[r²SCAN] amorphous oxide of Ga and Zn in the atomic ratio 1:2, Ga atom (bonded to 5 O; 3.16 Å from the defect) at an O vacancy holding one H (charge -1; as H on metal; the missing O was bonded to 1 Ga and 2 Zn; nearest metals Zn at 1.5 Å, Ga at 1.6 Å, Zn at 1.9 Å, Ga at 3.2 Å and Zn at 3.2 Å) (remark: not checked against measurements; a learned potential made the glass; metals trap two of the electrons, and in HSE06 such forms are almost never as stable as charge +1; without the cell's charged background, about 0.2 eV higher per unit of positive charge; with the core hole its sign may differ): initial-state Ga 1s core-level shift (CLS) from the mean Ga binding energy in the defect-free film = -0.16 eV, Ga 1s binding energy shift in the initial-state approximation, relative to the same atom without the defect = 0.01 eV
[r²SCAN] glassy Ga2O3, Ga atom (bonded to 4 O; 2.64 Å from the defect) at interstitial H (charge -1; as a hydroxyl; nearest metals Ga at 2.4 Å, Ga at 2.6 Å, Ga at 2.6 Å, Ga at 2.7 Å and Ga at 2.8 Å) (remark: not checked against measurements; a learned potential made the glass; metals trap two of the electrons; includes a lasting rearrangement of the glass; without the cell's charged background, about 0.2 eV higher per unit of positive charge; with the core hole its sign may differ): initial-state Ga 1s core-level shift (CLS) from the mean Ga binding energy in the defect-free film = 0.00 eV, Ga 1s binding energy shift in the initial-state approximation, relative to the same atom without the defect = -0.04 eV
[r²SCAN] amorphous oxide of Ga and Zn in the atomic ratio 5:1, Ga atom (bonded to 5 O; to 6 O without the defect; 3.35 Å from the defect) at an O vacancy (charge 0; the missing O was bonded to 3 Ga; nearest metals Ga at 1.5 Å, Ga at 1.5 Å, Ga at 2.0 Å, Ga at 3.2 Å and Zn at 3.3 Å) (remark: not checked against measurements; a learned potential made the glass; with the core hole its sign may differ): initial-state Ga 1s core-level shift (CLS) from the mean Ga binding energy in the defect-free film = -0.50 eV, Ga 1s binding energy shift in the initial-state approximation, relative to the same atom without the defect = -0.16 eV
[r²SCAN] amorphous oxide of Ga and Zn in the atomic ratio 2:1, Ga atom (with a share of the trapped electrons; neighbours O at 1.88, 1.92 and 2.06 Å; nearest metal Zn at 2.41 Å; 2.23 Å from the defect) at an O vacancy (charge 0; the missing O was bonded to 2 Ga and 2 Zn; nearest metals Zn at 2.1 Å, Ga at 2.2 Å, Ga at 2.2 Å, Zn at 2.3 Å and Ga at 3.5 Å) (remark: not checked against measurements; a learned potential made the glass; with the core hole its sign may differ): initial-state Ga 1s core-level shift (CLS) from the mean Ga binding energy in the defect-free film = -0.29 eV, Ga 1s binding energy shift in the initial-state approximation, relative to the same atom without the defect = -0.41 eV
[r²SCAN] amorphous In-Ga-Zn oxide (In:Ga:Zn = 3:1:2), Ga atom (bonded to 4 O; 3.77 Å from the defect) at interstitial H (charge -1; as H on metal; nearest metals Zn at 1.6 Å, Zn at 1.8 Å, Zn at 3.0 Å, Zn at 3.6 Å and Ga at 3.7 Å) (remark: not checked against measurements; a learned potential made the glass; usually not the lowest form at this charge; includes a lasting rearrangement of the glass; without the cell's charged background, about 0.2 eV higher per unit of positive charge; with the core hole its sign may differ): initial-state Ga 1s core-level shift (CLS) from the mean Ga binding energy in the defect-free film = -0.13 eV, Ga 1s binding energy shift in the initial-state approximation, relative to the same atom without the defect = 0.06 eV
[r²SCAN] amorphous In-Ga-Zn oxide (In:Ga:Zn = 2:3:1), Ga atom (neighbours O at 1.80, 1.85, 1.85 and 1.86 Å; nearest metal In at 2.98 Å; 3.42 Å from the defect) at an O vacancy (charge +2; the missing O was bonded to 2 Ga and 1 Zn; nearest metals Ga at 1.7 Å, Ga at 2.3 Å, Zn at 2.5 Å, Ga at 3.4 Å and Zn at 3.7 Å) (remark: not checked against measurements; a learned potential made the glass; includes a lasting rearrangement of the glass; without the cell's charged background, about 0.2 eV higher per unit of positive charge; with the core hole its sign may differ): initial-state Ga 1s core-level shift (CLS) from the mean Ga binding energy in the defect-free film = 0.01 eV, Ga 1s binding energy shift in the initial-state approximation, relative to the same atom without the defect = -0.29 eV
[r²SCAN] amorphous oxide of Ga and Zn in the atomic ratio 1:1, Ga atom (bonded to 4 O; 2.91 Å from the defect) at an O vacancy holding two H (charge 0; as two H on metals; the missing O was bonded to 2 Ga and 1 Zn; nearest metals Ga at 1.8 Å, Ga at 1.9 Å, Zn at 2.4 Å, Zn at 2.6 Å and Ga at 3.4 Å) (remark: not checked against measurements; a learned potential made the glass; includes a lasting rearrangement of the glass; with the core hole its sign may differ): initial-state Ga 1s core-level shift (CLS) from the mean Ga binding energy in the defect-free film = -0.26 eV, Ga 1s binding energy shift in the initial-state approximation, relative to the same atom without the defect = 0.01 eV
[r²SCAN] amorphous InGaZnO4 cooled from the melt at 270 K/ps, Ga atom (bonded to 5 O; to 4 O without the defect; 3.47 Å from the defect) at interstitial H (charge +1; as a hydroxyl; nearest metals Ga at 2.4 Å, Zn at 2.5 Å, Ga at 3.2 Å, Ga at 3.3 Å and In at 3.4 Å) (remark: not checked against measurements; a learned potential made the glass; without the cell's charged background, about 0.2 eV higher per unit of positive charge; with the core hole its sign may differ): initial-state Ga 1s core-level shift (CLS) from the mean Ga binding energy in the defect-free film = -0.28 eV, Ga 1s binding energy shift in the initial-state approximation, relative to the same atom without the defect = -0.11 eV
[r²SCAN] amorphous oxide of In and Ga in the atomic ratio 1:1, Ga atom (bonded to 4 O; 3.73 Å from the defect) at an O vacancy holding one H (charge -1; as H on metal; the missing O was bonded to 1 In and 2 Ga; nearest metals Ga at 1.6 Å, Ga at 1.6 Å, In at 2.3 Å, In at 3.4 Å and Ga at 3.6 Å) (remark: not checked against measurements; a learned potential made the glass; metals trap two of the electrons, and in HSE06 such forms are almost never as stable as charge +1; without the cell's charged background, about 0.2 eV higher per unit of positive charge; with the core hole its sign may differ): initial-state Ga 1s core-level shift (CLS) from the mean Ga binding energy in the defect-free film = -0.02 eV, Ga 1s binding energy shift in the initial-state approximation, relative to the same atom without the defect = -0.19 eV
[r²SCAN] amorphous oxide of In and Ga in the atomic ratio 1:5, Ga atom (bonded to 4 O; 2.65 Å from the defect) at interstitial H (charge -1; as a hydroxyl; nearest metals Ga at 2.3 Å, Ga at 2.5 Å, Ga at 2.6 Å, Ga at 2.7 Å and Ga at 2.9 Å) (remark: not checked against measurements; a learned potential made the glass; metals trap two of the electrons, and in HSE06 such forms are almost never as stable as charge +1; includes a lasting rearrangement of the glass; without the cell's charged background, about 0.2 eV higher per unit of positive charge; with the core hole its sign may differ): initial-state Ga 1s core-level shift (CLS) from the mean Ga binding energy in the defect-free film = -0.27 eV, Ga 1s binding energy shift in the initial-state approximation, relative to the same atom without the defect = -0.23 eV
[r²SCAN] amorphous multicomponent oxide with In, Ga and Zn cations in a mole ratio of 1:3:2, Ga atom (neighbours O at 1.82, 1.86 and 1.90 Å; H at 1.60 Å; nearest metal In at 2.97 Å; 1.6 Å from the defect) at an O vacancy holding one H (charge -1; as H on metal; the missing O was bonded to 2 In, 1 Ga and 1 Zn; nearest metals Ga at 2.1 Å, In at 2.2 Å, Zn at 2.2 Å, In at 2.4 Å and Zn at 3.2 Å) (remark: not checked against measurements; a learned potential made the glass; it may ionize in a larger cell; metals trap two of the electrons, and in HSE06 such forms are almost never as stable as charge +1; without the cell's charged background, about 0.2 eV higher per unit of positive charge; with the core hole its sign may differ): initial-state Ga 1s core-level shift (CLS) from the mean Ga binding energy in the defect-free film = 0.07 eV, Ga 1s binding energy shift in the initial-state approximation, relative to the same atom without the defect = -0.12 eV
[r²SCAN] amorphous In-Ga oxide (In:Ga = 2:1), Ga atom (bonded to 4 O; 3.73 Å from the defect) at an O vacancy holding two H (charge +2; as one H on metal and a hydroxyl; the missing O was bonded to 2 In and 1 Ga; nearest metals Ga at 1.9 Å, In at 2.2 Å, In at 2.2 Å, In at 3.4 Å and In at 3.7 Å) (remark: not checked against measurements; a learned potential made the glass; without the cell's charged background, about 0.2 eV higher per unit of positive charge; with the core hole its sign may differ): initial-state Ga 1s core-level shift (CLS) from the mean Ga binding energy in the defect-free film = -0.38 eV, Ga 1s binding energy shift in the initial-state approximation, relative to the same atom without the defect = -0.01 eV